Computed values

Crystal & Symmetry & System & Method & Remark & Total magnetic moment per atom [μB per atom] \\
\hline
Sc$_5$Co$_4$Ni & P4/mmm, No. 123 & - & DFT-PBEsol & - & 0.04 \\
PdNi2Al & P4/mmm & - & WC & - & 0.16 \\
NiSiP & F$\bar{4}$3m, No. 216 & constrained to the NiAlP lattice & DFT-PBEsol & - & 0.00 \\
MnO (manganese(II) oxide) & R3m, No. 160 & constrained to the CoO lattice & hybrid DFT (HSE06) & - & 0.00 \\
CoPt$_2$Pd$_2$ & I4mm, No. 107 & - & LDA (VWN) & - & 0.57 \\
CaCo$_3$ZnAl & P2/m, No. 10 & - & optB88-vdW & - & 0.48 \\
NaLaVO$_4$ & P4/nmm, No. 129 & - & DFT (r2SCAN) & not the ground state & 0.14 \\
Co2Ni3Ag & P4/mmm & - & DFT-PBEsol & - & 0.87 \\